Calculated properties

r2SCAN-D4//ωB97X-D3(BJ) predicts that the gas-phase dissociation GaMe(iPr) → Ga(iPr) + CH3 (remark: not checked against measurements) has a bond dissociation energy at 0 K of 1.49 eV. r2SCAN-D4//ωB97X-D3(BJ) gives the W(CO)₂(NH₃) + CO dissociation channel of the isolated W(CO)₃(NH₃) molecule (remark: not checked against measurements) a bond dissociation energy at 0 K of 3.22 eV. B2GP-PLYP-D3(BJ)//ωB97X-D3(BJ) gives the gas-phase dissociation AlH2(OSiMe3) → AlH(OSiMe3) + H (remark: not checked against measurements) a bond dissociation energy at 0 K of 3.49 eV. ωB97M-V//ωB97X-D3(BJ) gives the removal of one fluorine atom from an isolated ScFCl₂ molecule to leave ScCl₂ (remark: not checked against measurements; unsure, as CCSD(T) disagrees) a bond dissociation energy at 0 K of 6.68 eV. CCSD(T)//ωB97X-D3(BJ) gives the gas-phase dissociation TMDSO → (CH3)2SiHOSi(CH3)2 + H (parent molecule: 1,1,3,3-tetramethyldisiloxane) (remark: not checked against measurements) a bond dissociation energy at 0 K of 4.03 eV. r2SCAN-D4//ωB97X-D3(BJ) gives the removal of one chlorine atom from an isolated ScCl₂I molecule to leave ScClI (remark: not checked against measurements) a bond dissociation energy at 0 K of 5.20 eV. r2SCAN-D4//ωB97X-D3(BJ) gives the gas-phase dissociation ZnMe(StBu) → Zn(StBu) + CH3 (remark: not checked against measurements) a bond dissociation energy at 0 K of 2.90 eV. CCSD(T)//ωB97X-D3(BJ) predicts that the gas-phase dissociation AlH(nPr) → Al(nPr) + H (remark: not checked against measurements) has a bond dissociation energy at 0 K of 1.98 eV. ωB97M-V//ωB97X-D3(BJ) predicts that the gas-phase dissociation Ta(NtBu)(NMe2) → Ta(NtBu) + NMe2 (remark: not checked against measurements) has a bond dissociation energy at 0 K of 3.66 eV. ωB97M-V//ωB97X-D3(BJ) gives the gas-phase dissociation PdH(acac) → PdH + acac (acac: acetylacetonato) (remark: not checked against measurements) a bond dissociation energy at 0 K of 2.41 eV. PBE0-D3(BJ)//ωB97X-D3(BJ) gives the gas-phase dissociation SiMe(OMe)3 → Si(OMe)3 + CH3 (remark: not checked against measurements) a bond dissociation energy at 0 K of 3.99 eV. B2GP-PLYP-D3(BJ)//ωB97X-D3(BJ) predicts that the gas-phase dissociation WF6(PMe3) → WF6 + PMe3 (remark: not checked against measurements) has a bond dissociation energy at 0 K of 0.71 eV. r2SCAN-D4//ωB97X-D3(BJ) predicts that the gas-phase dissociation Si(O)HBr → SiOBr + H (remark: not checked against measurements) has a bond dissociation energy at 0 K of 3.29 eV. B2GP-PLYP-D3(BJ)//ωB97X-D3(BJ) predicts that the gas-phase dissociation SbCl2(NMe2) → SbCl2 + NMe2 (remark: not checked against measurements) has a bond dissociation energy at 0 K of 2.44 eV. r2SCAN-D4//ωB97X-D3(BJ) predicts that the gas-phase dissociation AlH2(SiMe3) → AlH(SiMe3) + H (remark: not checked against measurements) has a bond dissociation energy at 0 K of 3.30 eV. ωB97M-V//ωB97X-D3(BJ) gives the gas-phase dissociation HfEt(NMe2) → HfEt + NMe2 (remark: not checked against measurements; the spin-orbit correction may lower a closed shell slightly too much) a bond dissociation energy at 0 K of 3.93 eV.